Relaxed structures from a DFT study of an O vacancy near the interface of GeO2 on Ge(001)

They can include metastable forms and reference structures, such as a clean host or a free molecule. Learned potentials proposed many of the starting structures, and made any amorphous part.

A reaction's end (FGe124H7O62), relaxed in r2SCAN:
194
Lattice="11.3532 0 0 0 11.3532 0 0.4811 -0.3806 28.5721" pbc="T T T"
O 4.976 4.832 0.119
H 4.323 9.299 0.057
O 5.769 0.516 0.582
O 3.152 2.804 0.824
O 8.574 8.223 0.782
H 11.124 5.392 0.968
Ge 7.185 1.329 1.317
Ge 2.025 7.412 1.281
Ge 9.758 9.46 1.328
Ge 1.97 1.628 1.465
Ge 4.265 4.011 1.519
Ge 10.168 4.34 1.531
Ge 3.852 9.159 1.487
Ge 7.445 7.105 1.647
Ge 0.192 8.376 2.659
Ge 3.052 11.162 2.727
Ge 8.593 11.171 2.662
Ge 0.173 2.737 2.761
Ge 5.906 2.768 2.829
Ge 2.935 5.617 2.754
Ge 5.729 8.344 2.853
Ge 8.737 5.59 3.021
Ge 10.065 1.249 4.094
Ge 4.49 1.241 4.17
Ge 1.545 4.183 4.202
Ge 7.181 9.841 4.181
Ge 1.518 9.858 4.155
Ge 7.258 4.153 4.308
Ge 4.394 6.894 4.275
Ge 10.213 7.031 4.271
Ge 3.02 2.711 5.539
Ge 8.705 2.679 5.603
Ge 2.961 8.408 5.584
Ge 8.677 8.443 5.575
Ge 0.112 11.239 5.593
Ge 5.814 5.531 5.708
Ge 0.197 5.57 5.692
Ge 5.855 11.242 5.67
Ge 1.573 1.315 6.971
Ge 10.101 4.124 7.036
Ge 7.273 7.01 7.013
Ge 4.401 9.808 7.023
Ge 10.068 9.832 7.05
Ge 7.288 1.299 7.065
Ge 4.398 4.09 7.067
Ge 1.608 6.993 7.078
Ge 2.984 -0.103 8.406
Ge 0.185 2.716 8.437
Ge 8.671 5.57 8.417
Ge 5.846 8.407 8.442
Ge 8.684 -0.109 8.496
Ge 5.851 2.704 8.469
Ge 3.015 5.555 8.482
Ge 0.148 8.399 8.455
Ge 7.267 4.167 9.848
Ge 1.591 9.826 9.838
Ge 4.402 1.289 9.858
Ge 10.132 1.311 9.884
Ge 1.581 4.13 9.884
Ge 4.458 6.977 9.88
Ge 10.076 6.967 9.869
Ge 7.246 9.821 9.894
Ge 8.716 2.782 11.249
Ge 0.197 -0.133 11.28
Ge 5.8 -0.118 11.29
Ge 3.018 2.719 11.298
Ge 5.859 5.548 11.303
Ge 11.495 5.543 11.279
Ge 3.027 8.425 11.254
Ge 8.667 8.389 11.302
Ge 7.239 1.385 12.592
Ge 1.593 6.986 12.617
Ge 1.619 1.269 12.708
Ge 4.43 4.147 12.733
Ge 7.251 6.965 12.737
Ge 10.134 9.801 12.691
Ge 10.108 4.145 12.76
Ge 4.4 9.826 12.752
Ge 8.659 -0.037 13.931
Ge 5.874 2.727 14.134
Ge 11.564 2.667 14.115
Ge 2.963 5.593 14.076
Ge 0.239 8.359 14.101
Ge 5.798 8.373 14.149
Ge 3.003 -0.106 14.219
Ge 8.704 5.605 14.179
Ge 7.323 9.864 15.337
Ge 10.085 1.229 15.462
Ge 1.617 4.126 15.497
Ge 4.533 1.256 15.604
Ge 7.262 4.18 15.574
Ge 4.266 7.029 15.594
Ge 10.209 6.967 15.589
Ge 1.569 9.789 15.63
Ge 9.169 8.936 16.603
Ge 8.929 2.885 16.81
Ge 10.962 10.718 16.781
Ge 5.996 -0.224 16.905
Ge 3.352 3.016 16.854
Ge 11.363 5.265 16.938
Ge 5.621 5.476 16.871
Ge 2.914 8.427 17.21
O 10.082 4.103 17.321
O 4.504 4.227 17.476
H 6.87 0.64 17.815
O 6.26 6.464 18.205
O 8.333 8.743 18.163
H 0.597 5.529 18.298
O 1.79 7.521 18.304
O 8.485 2.174 18.385
O 2.635 2.386 18.351
Ge 4.651 9.739 18.401
O 11.292 -0.101 18.458
O 3.895 -0.256 19.294
O 10.571 7.356 19.304
O 6.761 3.987 19.569
O 5.59 8.852 19.625
Ge 0.855 8.022 19.746
Ge 9.154 8.333 19.656
Ge 6.315 7.27 19.758
Ge 8.257 3.086 19.852
Ge 11.372 10.274 19.925
Ge 2.657 3.013 19.973
O 9.64 4.077 20.234
O 3.845 4.262 20.204
O 1.118 3.767 20.251
F 2.941 8.646 20.327
O 9.713 9.819 20.413
O 7.908 7.447 20.482
Ge 5.493 4.48 20.696
Ge 4.005 0.336 20.916
O 5.587 6.202 20.963
O 0.792 -0.059 21.107
O 2.948 1.701 21.101
H 3.15 9.32 21.062
O 8.019 2.008 21.203
Ge 11.034 3.735 21.234
O 1.081 7.277 21.346
O 5.628 0.73 21.387
O 3.578 10.286 21.927
Ge 6.554 2.009 22.142
O 10.812 2.258 22.107
O 5.802 3.589 22.171
O 11.063 4.978 22.43
Ge 11.537 0.741 22.533
O 5.688 8.436 22.573
Ge 11.716 6.549 22.75
O 10.295 -0.274 23.183
Ge 4.499 9.539 23.262
O 10.338 7.392 23.487
O 1.479 0.888 23.694
O 3.405 2.92 23.702
O 7.625 6.326 23.689
Ge 6.072 7.142 23.733
O 6.951 1.655 23.788
O 4.598 6.16 23.92
O 1.646 6.32 23.933
H 3.861 3.668 24.106
O 3.222 8.684 24.084
O 5.075 10.895 24.176
Ge 3.143 6.991 24.54
O 7.969 10.442 24.516
Ge 2.098 2.232 24.622
Ge 9.168 6.639 24.575
Ge 6.623 0.187 24.661
Ge 9.621 -0.313 24.796
O 0.819 3.407 24.8
O 5.997 8.217 25.138
O 9.946 5.193 25.178
H 9.665 1.01 25.537
O 10.394 9.722 25.627
Ge 11.203 4.263 25.965
O 8.686 7.602 25.967
O 2.752 1.574 26.105
O 6.482 0.689 26.327
O 3.088 6.782 26.278
O 1.652 10.219 26.439
Ge 7.056 7.984 26.499
O 10.376 2.977 26.834
O 11.791 7.717 26.946
Ge 11.511 9.437 26.91
Ge 2.639 0.143 27.086
O 0.918 5.065 27.11
O 6.366 6.578 27.26
Ge 1.734 6.612 27.41
O 4.199 10.75 27.38
O 6.896 9.434 27.461
Ge 5.934 10.919 27.541
O 8.084 4.313 27.664
Ge 9.326 3.195 28.231
Ge 6.929 5.399 28.436
O 8.583 1.616 28.525
O 10.83 9.919 28.452
O 1.792 0.571 28.551

A reaction's end (FGe124H7O62), relaxed in r2SCAN:
194
Lattice="11.3532 0 0 0 11.3532 0 0.4811 -0.3806 28.5721" pbc="T T T"
O 4.997 4.838 0.118
H 4.349 9.295 0.063
O 5.789 0.53 0.576
O 3.16 2.817 0.826
O 8.587 8.236 0.786
H 11.144 5.407 0.988
Ge 7.202 1.347 1.308
Ge 2.035 7.43 1.29
Ge 9.77 9.475 1.327
Ge 1.977 1.64 1.465
Ge 4.278 4.022 1.517
Ge 10.181 4.351 1.529
Ge 3.867 9.17 1.49
Ge 7.457 7.117 1.648
Ge 0.202 8.392 2.664
Ge 3.063 11.174 2.724
Ge 8.605 11.187 2.659
Ge 0.184 2.75 2.764
Ge 5.919 2.78 2.826
Ge 2.947 5.63 2.754
Ge 5.742 8.355 2.857
Ge 8.748 5.6 3.02
Ge 10.076 1.261 4.096
Ge 4.502 1.253 4.168
Ge 1.557 4.196 4.202
Ge 1.53 9.873 4.157
Ge 7.193 9.857 4.179
Ge 7.268 4.165 4.308
Ge 4.405 6.906 4.278
Ge 10.223 7.043 4.271
Ge 3.032 2.724 5.538
Ge 8.716 2.692 5.605
Ge 2.972 8.42 5.586
Ge 8.687 8.457 5.575
Ge 0.123 11.253 5.596
Ge 5.825 5.542 5.71
Ge 0.208 5.583 5.692
Ge 5.865 11.255 5.67
Ge 1.584 1.329 6.972
Ge 10.112 4.138 7.038
Ge 7.282 7.024 7.013
Ge 4.411 9.821 7.024
Ge 7.298 1.312 7.066
Ge 4.408 4.101 7.069
Ge 1.617 7.006 7.08
Ge 10.078 9.845 7.051
Ge 2.994 -0.09 8.408
Ge 0.196 2.731 8.439
Ge 8.681 5.585 8.418
Ge 5.855 8.419 8.444
Ge 8.693 -0.096 8.498
Ge 5.86 2.717 8.472
Ge 3.024 5.566 8.483
Ge 0.156 8.411 8.457
Ge 7.277 4.182 9.849
Ge 1.599 9.839 9.839
Ge 4.413 1.301 9.861
Ge 10.142 1.325 9.884
Ge 1.592 4.141 9.889
Ge 4.465 6.989 9.881
Ge 10.083 6.982 9.873
Ge 7.253 9.835 9.896
Ge 8.723 2.795 11.249
Ge 0.207 -0.118 11.281
Ge 5.807 -0.106 11.297
Ge 3.032 2.73 11.305
Ge 5.867 5.562 11.304
Ge 11.504 5.555 11.28
Ge 3.034 8.439 11.255
Ge 8.672 8.406 11.306
Ge 7.247 1.4 12.595
Ge 1.601 6.998 12.618
Ge 1.633 1.276 12.713
Ge 4.446 4.158 12.741
Ge 7.25 6.984 12.74
Ge 10.137 9.824 12.691
Ge 10.116 4.157 12.758
Ge 4.404 9.837 12.759
Ge 8.666 -0.013 13.941
Ge 5.892 2.737 14.148
Ge 11.574 2.675 14.109
Ge 2.975 5.604 14.076
Ge 0.239 8.375 14.09
Ge 3.013 -0.099 14.236
Ge 8.701 5.616 14.17
Ge 5.795 8.386 14.162
Ge 7.323 9.884 15.341
Ge 10.097 1.256 15.472
Ge 1.631 4.129 15.488
Ge 4.546 1.267 15.621
Ge 7.282 4.196 15.588
Ge 4.263 7.032 15.611
Ge 10.202 6.985 15.567
Ge 1.556 9.795 15.636
Ge 9.165 8.947 16.6
Ge 8.979 2.935 16.83
Ge 10.952 10.727 16.784
Ge 6.031 -0.193 16.934
Ge 3.357 3.024 16.865
Ge 11.39 5.303 16.903
Ge 5.629 5.481 16.881
Ge 2.928 8.468 17.219
O 10.135 4.144 17.373
O 4.504 4.24 17.488
H 6.916 0.677 17.826
H 0.672 5.692 18.216
O 6.304 6.454 18.208
O 8.322 8.771 18.161
O 2.635 2.371 18.343
O 8.534 2.196 18.385
Ge 4.657 9.756 18.39
O 11.274 -0.109 18.461
O 1.971 7.653 18.535
O 10.566 7.417 19.342
O 3.768 11.009 19.291
O 6.735 3.94 19.553
Ge 9.116 8.375 19.669
O 5.418 8.76 19.657
Ge 6.277 7.242 19.772
Ge 0.817 8.1 19.805
Ge 8.249 3.076 19.864
Ge 2.62 2.974 19.978
Ge 11.319 10.358 19.984
O 1.058 3.697 20.213
O 3.805 4.233 20.21
O 9.592 4.099 20.296
O 9.665 9.856 20.436
O 7.866 7.492 20.488
Ge 5.463 4.423 20.683
Ge 3.931 0.253 20.916
O 5.585 6.143 20.965
O 0.626 0.16 21.087
O 2.926 1.662 21.09
O 8 1.938 21.16
O 5.591 0.661 21.298
Ge 11.023 3.799 21.265
O 1.23 7.304 21.32
O 3.486 10.27 21.945
Ge 6.522 1.918 22.085
O 5.78 3.506 22.139
O 10.802 2.418 22.285
O 11.114 5.126 22.353
Ge 11.426 0.826 22.6
O 5.68 8.41 22.552
Ge 0.399 6.691 22.746
O 10.12 -0.129 23.202
Ge 4.482 9.541 23.174
F 0.912 9.264 23.281
O 10.294 7.433 23.441
H 1.813 9.187 23.596
O 6.936 1.582 23.732
O 3.399 2.844 23.665
O 7.617 6.319 23.681
Ge 6.07 7.14 23.734
O 1.371 0.889 23.77
O 4.595 6.153 23.923
O 1.632 6.381 23.963
H 3.889 3.58 24.05
O 3.237 8.68 24.091
O 5.055 10.846 24.171
Ge 9.169 6.652 24.548
Ge 2.087 2.229 24.629
Ge 3.158 6.975 24.569
O 7.93 10.396 24.589
Ge 6.587 0.153 24.656
Ge 9.562 -0.299 24.849
O 0.903 3.497 24.823
O 5.98 8.203 25.141
O 9.972 5.219 25.151
H 9.578 0.991 25.644
O 10.394 9.741 25.627
O 8.686 7.607 25.947
Ge 11.22 4.3 25.962
O 2.763 1.583 26.109
O 6.434 0.705 26.308
O 3.104 6.779 26.304
O 1.664 10.23 26.436
Ge 7.061 7.998 26.487
O 10.391 3.001 26.814
O 0.454 7.739 26.937
Ge 11.515 9.457 26.901
Ge 2.642 0.158 27.093
O 0.896 5.098 27.147
O 6.378 6.598 27.271
Ge 1.735 6.632 27.428
O 4.192 10.76 27.422
O 6.893 9.447 27.45
Ge 5.931 10.932 27.539
O 8.106 4.337 27.66
Ge 9.348 3.214 28.218
Ge 6.944 5.414 28.436
O 8.599 1.637 28.515
O 10.842 9.933 28.451
O 1.786 0.59 28.553

A reaction's end (FGe124H7O62), relaxed in r2SCAN:
194
Lattice="11.3532 0 0 0 11.3532 0 0.4811 -0.3806 28.5721" pbc="T T T"
O 4.985 4.839 0.11
H 4.33 9.289 0.052
O 5.781 0.549 0.586
O 3.154 2.817 0.822
O 8.575 8.222 0.779
H 11.136 5.411 0.997
Ge 7.203 1.35 1.315
Ge 2.025 7.421 1.285
Ge 9.759 9.465 1.308
Ge 1.97 1.639 1.458
Ge 4.272 4.021 1.512
Ge 10.175 4.348 1.527
Ge 3.854 9.162 1.482
Ge 7.447 7.107 1.65
Ge 0.19 8.387 2.653
Ge 3.053 11.169 2.714
Ge 8.6 11.177 2.65
Ge 0.175 2.743 2.759
Ge 5.912 2.78 2.825
Ge 2.938 5.624 2.751
Ge 5.729 8.35 2.85
Ge 8.738 5.591 3.019
Ge 10.067 1.253 4.089
Ge 1.519 9.867 4.147
Ge 4.491 1.248 4.159
Ge 1.547 4.189 4.197
Ge 7.183 9.85 4.171
Ge 7.258 4.161 4.309
Ge 4.394 6.901 4.274
Ge 10.213 7.038 4.263
Ge 3.021 2.715 5.531
Ge 8.704 2.682 5.598
Ge 2.957 8.414 5.579
Ge 8.674 8.448 5.567
Ge 0.111 11.243 5.588
Ge 5.812 5.537 5.706
Ge 0.197 5.577 5.684
Ge 5.853 11.249 5.66
Ge 1.572 1.319 6.962
Ge 10.1 4.129 7.029
Ge 7.271 7.016 7.007
Ge 4.397 9.815 7.014
Ge 10.065 9.836 7.042
Ge 7.284 1.304 7.059
Ge 4.396 4.093 7.062
Ge 1.603 6.998 7.073
Ge 2.978 -0.099 8.4
Ge 0.183 2.717 8.427
Ge 8.668 5.573 8.41
Ge 5.838 8.411 8.433
Ge 11.494 8.402 8.45
Ge 8.678 -0.108 8.489
Ge 5.847 2.707 8.465
Ge 3.008 5.555 8.475
Ge 7.264 4.172 9.843
Ge 1.581 9.83 9.832
Ge 4.396 1.293 9.852
Ge 10.128 1.313 9.872
Ge 1.578 4.124 9.877
Ge 4.447 6.981 9.869
Ge 10.069 6.969 9.865
Ge 7.235 9.825 9.885
Ge 8.712 2.78 11.239
Ge 3.016 8.427 11.247
Ge 5.787 -0.118 11.284
Ge 11.541 -0.129 11.275
Ge 3.016 2.718 11.301
Ge 11.49 5.535 11.266
Ge 5.847 5.554 11.29
Ge 8.651 8.393 11.293
Ge 7.232 1.383 12.577
Ge 1.587 6.975 12.604
Ge 1.619 1.258 12.71
Ge 4.433 4.15 12.732
Ge 7.224 6.976 12.728
Ge 4.377 9.834 12.748
Ge 10.115 9.805 12.677
Ge 10.104 4.141 12.75
Ge 8.639 -0.036 13.927
Ge 5.882 2.726 14.128
Ge 11.565 2.661 14.108
Ge 2.971 5.602 14.077
Ge 8.673 5.596 14.146
Ge 11.561 8.339 14.065
Ge 5.767 8.383 14.148
Ge 2.981 -0.125 14.242
Ge 7.288 9.872 15.338
Ge 10.072 1.235 15.446
Ge 1.611 4.138 15.487
Ge 10.152 6.971 15.542
Ge 4.527 1.273 15.599
Ge 7.265 4.184 15.575
Ge 4.245 7.045 15.621
Ge 1.505 9.743 15.621
Ge 9.13 8.934 16.593
Ge 8.965 2.918 16.811
Ge 3.39 3.081 16.841
Ge 10.905 10.701 16.752
Ge 6.003 -0.184 16.92
Ge 11.354 5.309 16.883
Ge 5.641 5.506 16.874
Ge 2.897 8.478 17.242
F 2.187 0.383 17.282
O 10.146 4.103 17.361
O 4.495 4.293 17.513
H 6.904 0.676 17.804
H 2.342 1.108 17.939
H 0.629 5.735 18.19
O 6.342 6.446 18.209
O 8.335 8.743 18.179
O 11.059 -0.084 18.44
O 8.5 2.187 18.367
O 2.714 2.414 18.396
Ge 4.635 9.781 18.394
O 1.981 7.677 18.607
O 3.821 11.046 19.346
O 10.587 7.421 19.418
O 6.728 3.934 19.568
O 5.418 8.766 19.635
Ge 9.118 8.367 19.697
Ge 8.242 3.063 19.849
Ge 6.282 7.254 19.762
Ge 0.813 8.178 19.842
Ge 11.242 10.414 19.961
Ge 2.652 2.999 20.06
O 1.076 3.701 20.228
O 9.6 4.085 20.239
O 3.823 4.255 20.273
O 7.861 7.489 20.503
O 9.631 9.849 20.489
Ge 5.494 4.444 20.723
O 0.558 0.252 21.03
Ge 3.961 0.255 20.981
O 5.588 6.166 20.965
O 2.926 1.655 21.127
O 8.025 1.951 21.173
Ge 11.009 3.833 21.24
O 5.612 0.693 21.34
O 1.224 7.574 21.455
O 3.461 10.284 21.988
Ge 6.559 1.937 22.121
O 5.828 3.532 22.177
O 11.063 5.242 22.223
O 10.799 2.501 22.327
Ge 11.424 0.897 22.577
O 5.662 8.445 22.584
Ge 0.449 6.701 22.77
O 10.182 -0.135 23.19
Ge 4.424 9.532 23.234
O 10.423 7.504 23.549
O 1.394 0.922 23.718
O 3.406 2.891 23.669
O 7.691 6.419 23.686
O 6.977 1.574 23.758
Ge 6.113 7.197 23.762
O 1.715 6.294 23.914
O 4.672 6.164 23.968
H 3.913 3.596 24.089
O 3.238 8.662 24.172
O 5.056 10.862 24.175
Ge 2.101 2.24 24.622
Ge 9.228 6.71 24.586
Ge 3.197 6.963 24.577
O 7.965 10.39 24.57
Ge 6.604 0.129 24.656
Ge 9.59 -0.293 24.832
O 0.894 3.485 24.825
O 10.002 5.231 25.118
O 6.049 8.257 25.17
H 9.603 0.996 25.628
O 10.467 9.752 25.569
Ge 11.217 4.296 25.965
O 8.742 7.626 26.012
O 2.777 1.569 26.088
O 6.476 0.678 26.312
O 3.108 6.706 26.306
Ge 7.104 8.01 26.527
O 1.693 10.209 26.459
O 10.371 2.999 26.8
O 0.469 7.724 26.907
Ge 11.535 9.442 26.887
Ge 2.658 0.154 27.09
O 0.878 5.084 27.165
O 6.396 6.598 27.265
Ge 1.739 6.612 27.425
O 4.21 10.769 27.426
O 6.922 9.448 27.506
Ge 5.949 10.93 27.552
O 8.098 4.33 27.658
Ge 9.343 3.211 28.216
Ge 6.939 5.407 28.435
O 10.819 9.911 28.419
O 1.786 0.604 28.537
O 8.601 1.633 28.52

A reaction's end (FGe124H7O62), relaxed in r2SCAN:
194
Lattice="11.3532 0 0 0 11.3532 0 0.4811 -0.3806 28.5721" pbc="T T T"
O 5.028 4.838 0.092
H 4.404 9.253 0.059
O 5.81 0.557 0.603
O 3.182 2.835 0.806
O 8.577 8.229 0.779
H 11.171 5.426 1.046
Ge 7.228 1.382 1.311
Ge 2.033 7.454 1.256
Ge 9.759 9.483 1.279
Ge 1.974 1.663 1.404
Ge 4.296 4.04 1.498
Ge 10.199 4.353 1.527
Ge 3.881 9.167 1.476
Ge 7.457 7.113 1.659
Ge 0.2 8.409 2.633
Ge 8.619 11.195 2.642
Ge 2.949 5.642 2.726
Ge 3.06 11.184 2.674
Ge 0.196 2.744 2.754
Ge 5.926 2.798 2.825
Ge 5.743 8.354 2.864
Ge 8.751 5.59 3.018
Ge 4.497 1.256 4.142
Ge 10.09 1.255 4.092
Ge 1.538 9.881 4.134
Ge 1.569 4.198 4.185
Ge 7.204 9.86 4.167
Ge 7.274 4.165 4.319
Ge 4.404 6.901 4.274
Ge 10.23 7.047 4.252
Ge 3.037 2.722 5.53
Ge 8.723 2.683 5.603
Ge 2.972 8.419 5.576
Ge 8.694 8.454 5.567
Ge 0.133 11.246 5.594
Ge 5.824 5.538 5.714
Ge 0.216 5.584 5.678
Ge 5.864 11.255 5.651
Ge 1.593 1.326 6.973
Ge 10.121 4.132 7.031
Ge 7.288 7.019 7.012
Ge 4.419 9.815 7.015
Ge 7.3 1.3 7.062
Ge 4.412 4.091 7.073
Ge 1.623 6.999 7.077
Ge 10.087 9.834 7.051
Ge 3.003 -0.101 8.405
Ge 0.2 2.724 8.444
Ge 8.688 5.573 8.416
Ge 5.858 8.409 8.445
Ge 8.694 -0.112 8.501
Ge 5.865 2.7 8.474
Ge 3.023 5.553 8.489
Ge 0.164 8.399 8.462
Ge 7.284 4.165 9.848
Ge 1.611 9.83 9.842
Ge 4.42 1.28 9.869
Ge 10.147 1.309 9.889
Ge 1.595 4.126 9.906
Ge 4.466 6.978 9.887
Ge 10.097 6.96 9.877
Ge 7.26 9.812 9.907
Ge 0.219 -0.133 11.29
Ge 5.809 -0.132 11.31
Ge 3.029 2.696 11.318
Ge 8.728 2.778 11.258
Ge 5.865 5.537 11.301
Ge 11.511 5.543 11.308
Ge 3.037 8.427 11.271
Ge 8.688 8.378 11.312
Ge 7.255 1.371 12.6
Ge 4.439 4.131 12.739
Ge 7.262 6.946 12.732
Ge 1.605 6.998 12.653
Ge 10.16 9.794 12.697
Ge 1.635 1.247 12.754
Ge 10.123 4.129 12.78
Ge 4.4 9.819 12.788
Ge 8.699 -0.04 13.931
Ge 5.871 2.692 14.139
Ge 2.982 5.583 14.087
Ge 5.822 8.354 14.146
Ge 11.58 2.657 14.154
Ge 8.69 5.574 14.185
Ge 0.244 8.367 14.152
Ge 2.996 -0.142 14.302
Ge 7.355 9.851 15.306
Ge 10.132 1.178 15.499
Ge 1.641 4.13 15.53
Ge 7.28 4.107 15.577
Ge 10.18 6.949 15.59
Ge 4.333 6.975 15.595
Ge 4.541 1.25 15.655
Ge 1.572 9.735 15.771
Ge 9.175 8.931 16.609
Ge 8.95 2.824 16.83
Ge 3.36 3.031 16.915
Ge 11.335 5.252 16.938
Ge 5.672 5.408 16.877
Ge 10.946 10.694 16.926
Ge 6.05 11.104 16.885
Ge 3.011 8.321 17.245
O 10.098 4.051 17.333
O 4.487 4.26 17.563
H 6.926 0.588 17.813
O 6.47 6.375 18.142
O 8.324 8.786 18.169
O 2.522 2.426 18.349
H 0.463 5.622 18.322
O 8.493 2.099 18.397
Ge 4.742 9.68 18.366
O 2.102 7.261 18.468
O 11.021 -0.055 18.598
O 4.067 11.087 19.21
O 10.756 7.941 19.275
F 1.717 9.607 19.387
O 6.632 3.784 19.539
O 5.56 8.699 19.61
Ge 6.407 7.17 19.701
Ge 1.101 8.006 19.712
Ge 9.124 8.536 19.7
Ge 8.179 2.984 19.864
Ge 2.513 2.893 20.029
O 9.477 4.092 20.206
O 1 3.681 20.339
Ge 10.835 10.945 20.308
O 3.752 4.078 20.36
O 8.007 7.408 20.428
O 9.307 10.05 20.537
Ge 5.43 4.375 20.69
O 5.595 6.106 20.846
Ge 3.917 0.214 20.868
O 10.809 1.195 21.021
O 2.651 1.415 20.959
H 0.509 10.206 21.129
Ge 10.892 4.032 21.22
O 7.975 1.944 21.251
O 5.481 0.809 21.355
O 1.304 7.829 21.436
O 11.009 5.707 21.645
O 3.498 10.186 21.839
Ge 6.483 1.973 22.167
O 5.835 3.602 22.213
O 5.689 8.4 22.563
O 10.681 3.188 22.74
Ge 0.46 6.843 22.661
Ge 10.942 1.458 22.754
Ge 4.409 9.478 23.142
O 9.753 0.435 23.464
O 3.34 2.763 23.476
O 10.461 7.592 23.536
O 1.073 1.108 23.628
O 1.715 6.255 23.728
O 7.724 6.444 23.692
O 6.846 1.576 23.807
H 3.902 3.462 23.83
Ge 6.121 7.177 23.77
O 4.679 6.135 23.936
O 3.21 8.609 24.071
O 4.975 10.804 24.131
Ge 2.062 2.232 24.535
Ge 3.17 6.913 24.488
Ge 9.269 6.77 24.566
Ge 6.481 0.112 24.671
O 7.86 10.38 24.697
O 1.128 3.633 24.982
O 10.098 5.294 25.031
Ge 9.413 -0.187 25.067
O 6.025 8.232 25.176
O 10.546 9.898 25.453
O 2.819 1.411 25.883
Ge 11.246 4.348 25.969
O 8.773 7.703 25.982
H 9.315 0.87 26.138
O 3.023 6.65 26.21
O 6.324 0.695 26.315
Ge 7.12 8.04 26.51
O 1.735 10.126 26.525
O 10.367 3.029 26.736
O 11.769 7.737 26.814
Ge 11.505 9.458 26.83
Ge 2.651 0.146 27.057
O 0.772 5.155 27.258
O 6.446 6.619 27.259
Ge 1.699 6.659 27.39
O 6.92 9.474 27.496
O 4.172 10.78 27.546
O 8.152 4.379 27.641
Ge 5.917 10.936 27.585
Ge 9.38 3.24 28.191
O 1.762 0.739 28.445
Ge 6.972 5.424 28.432
O 10.752 9.914 28.351
O 8.606 1.674 28.502
